{"formula": "InSbSe", "case": "Te_Sb defect (site 2 of 2) in a sheet, sublattice concentration 1/12", "xc": "r²SCAN+rVV10", "remark": "doubtful: it includes the strain energy of another functional's geometry", "substitution energy E_sub [eV]": 0.7}
{"formula": "Cu3Sc3SiGe2", "sg": "P31m, no. 157", "case": "Zn_Cu defect, sublattice concentration 1/9", "xc": "r²SCAN+SOC", "remark": "doubtful: it includes the strain energy of another functional's geometry", "substitution energy E_sub [eV]": 0.2}
{"formula": "SnPb6S7", "sg": "Immm, no. 71", "case": "As_S defect (site 4 of 4), sublattice concentration 1/14", "xc": "r²SCAN", "substitution energy E_sub [eV]": 1.4}
{"formula": "Ga4NP2As", "sg": "Cm, no. 8", "case": "S_P defect (site 2 of 4), sublattice concentration 1/12", "xc": "r²SCAN", "substitution energy E_sub [eV]": 0.3}
{"formula": "W2Nb2S5Se3", "sg": "P1, no. 1", "case": "Te_Se defect (site 3 of 3), sublattice concentration 1/6", "xc": "rVV10", "substitution energy E_sub [eV]": 0.8}
{"formula": "Cu3Au-type Cu3Pd", "case": "Au_Pd defect, sublattice concentration 1/8", "xc": "SG4", "substitution energy E_sub [eV]": 0.0}
{"formula": "paraelectric antimony sulfoiodide", "case": "P_Sb defect, sublattice concentration 1/8", "xc": "LDA", "remark": "doubtful: it includes the strain energy of another functional's geometry", "substitution energy E_sub [eV]": 0.8}
{"formula": "AlFe2Mn", "sg": "I4/mmm, no. 139", "case": "Sn_Al defect, sublattice concentration 1/8", "xc": "r²SCAN", "remark": "doubtful: it includes the strain energy of another functional's geometry", "substitution energy E_sub [eV]": 3.0}
{"formula": "Cr3Cu2SbS8", "sg": "R-3m, no. 166", "case": "Zn_Cu defect, sublattice concentration 1/4", "xc": "LDA", "remark": "doubtful: it includes the strain energy of another functional's geometry", "substitution energy E_sub [eV]": -0.6}
{"formula": "Zn2CdSSe2", "sg": "I-4m2, no. 119", "case": "Br_Se defect, sublattice concentration 1/10", "xc": "MACE-MPA-0+D3(BJ) (machine-learned potential)", "substitution energy E_sub [eV]": 0.0}
{"formula": "In3AuPd5", "sg": "P6_3/mcm, no. 193", "case": "Zn_Pd defect (14-fold site), sublattice concentration 1/20", "xc": "LDA", "remark": "doubtful: it includes the strain energy of another functional's geometry", "substitution energy E_sub [eV]": 0.0}
{"formula": "SnGe2", "sg": "Cm", "case": "Sb substituting for Ge (site 6 of 8), 1 in 24", "xc": "LDA", "substitution energy E_sub [eV]": 0.5}
{"formula": "Ni2YLaGe4", "sg": "C2, no. 5", "case": "As_Ge defect (site 1 of 4), sublattice concentration 1/16", "xc": "LDA", "remark": "doubtful: it includes the strain energy of another functional's geometry", "substitution energy E_sub [eV]": -0.3}
{"formula": "Ag2Pd9Mo", "sg": "P4/mmm, no. 123", "case": "Cd_Ag defect, sublattice concentration 1/4", "xc": "r²SCAN", "substitution energy E_sub [eV]": -1.0}
{"formula": "hexagonal zirconium monoxide", "sg": "P-62m, no. 189", "case": "Co_Zr defect (3-fold site), sublattice concentration 1/18", "xc": "r²SCAN", "substitution energy E_sub [eV]": 4.9}
{"formula": "Si3C2Sn", "sg": "P3m1, no. 156", "case": "O_C defect (site 2 of 4), sublattice concentration 1/12", "xc": "MACE-MPA-0 (machine-learned potential)", "substitution energy E_sub [eV]": -2.3}